Calculated properties

Compound	Symmetry	Case	Method	Remark	Result
initially bare Cu(110), after adsorbing 5.6 O per nm²	-	0.72 nm² cell	rev-vdW-DF2//r2SCAN+rVV10	a rebuilt layer, which a real surface needn't reach; r2SCAN+rVV10 missed its lab check on level shifts	work function (WF) 4.93 eV; modification-induced work function change, ΔΦ 0.21 eV
reactant complex of the gas-phase oxygen transfer Co(CO)3 + N2O → CoO(CO)3 + N2	-	in the doublet electronic state	PBE0-D3(BJ)//ωB97X-D3(BJ)	not checked against measurements; spin-contaminated	enthalpy change from the free reactants at 298 K -28.5 kJ mol⁻¹
clean C54 TiSi<sub>2</sub>(001) surface	-	surface Si atom (bonded to 2 Si and 4 Ti, and to As of the adsorbate; 0.1 Å above the adsorbate-free surface's top heavy atom) beside reacted AsH3 (split into AsH2 (on Si and Ti) and H (on Si and Ti)), surface coverage 0.64 nm⁻²	r2SCAN+rVV10	the thin slab distorts; the surface is metastable, as it has a lower form; other products may be lower	Si-Si bond length (min) 2.48 Å; longest Si-Si bond distance 2.58 Å; shortest Si-Ti bond distance 2.64 Å; largest bonded Si–Ti distance 3.01 Å; surface–adsorbate Si–As bond length 2.43 Å
bixbyite In2O3	Ia-3	Hf on In's site, in its lowest form at each charge	DD-r2SCAN	not checked against measurements	algebraically smallest eigenvalue of P<sub>ij</sub>, the elastic dipole tensor, in the +1 charge state with E<sub>F</sub> at the valence-band edge (positive if the crystal expands) -1.3 eV; elastic dipole tensor, middle principal component, q = +1, E<sub>F</sub> at VBM, positive if the defect expands the lattice -1.0 eV; maximum principal elastic dipole, charge +1, E<sub>F</sub> − E<sub>VBM</sub> = 0 (positive for expansion) -0.6 eV
gas-phase dissociative electron attachment e⁻ + RhMe(CO)3 → Rh(CO)3 + CH3⁻	-	-	PBE0-D3(BJ)//ωB97X-D3(BJ)	not checked against measurements	0 K thermochemical threshold energy 2.38 eV
aniline adsorbed on Si(111), with one H on each top Si atom	-	molecular adsorption, coverage 0.87 nm⁻²	r2SCAN+rVV10	-	shortest nonbonded C···H distance between adsorbate C and surface H 2.69 Å
reaction Rh(C2H4)2Cp(g) + 2 Al(CH3)3(g) → RhAl(s) + AlCp(g) + 3/2 CH2CHCCH(g) + 2 C2H4(g) + 6 H2(g)	-	-	r2SCAN+rVV10//rev-vdW-DF2	this method missed its lab check, putting depositions too far uphill	electronic contribution to the reaction energy 6.23 eV; free energy of reaction, ΔG<sub>r</sub>, at 200 °C and a partial pressure of 1 bar for each gas 0.89 eV; free energy of reaction, ΔG<sub>r</sub>, at 300 °C and a partial pressure of 1 bar for each gas 0.01 eV; free energy of reaction, ΔG<sub>r</sub>, at 400 °C and a partial pressure of 1 bar for each gas -0.88 eV
O interstitial in amorphous In-Ga-Zn-O (In:Ga:Zn = 5:1:6)	-	at a site where it rests at charge 0 as a peroxide ion, with O bonded to Zn at 2.00 Å, In at 2.18 Å, and O bonded to Zn at 2.05 Å, In at 2.20 Å, In at 2.34 Å, Fermi level at the conduction band minimum, against ½O2	DD-PBE0	a learned potential made the glass; not checked against measurements, and a related check on crystals missed; one site in one model	ΔE<sub>f</sub> (charge 0) 1.09 eV